First-principles data

[vdW-DF2] atomic H adsorbed on bare Pd(111), coverage 0.95 per nm²: shortest bond from adsorbate H to surface Pd = 1.82 Å